DFT results

r²SCAN predicts that a single arsenic impurity atom in CuCo3Ge4 (R3, No. 146) has an enthalpy of dissolution per As atom of 0.44 eV, a ΔH_sol(As) at saturation of 0.75 eV, a ΔV_rel(As) of 2.6 Å³ and a heat of solution at saturation minus that from the element of 0.31 eV.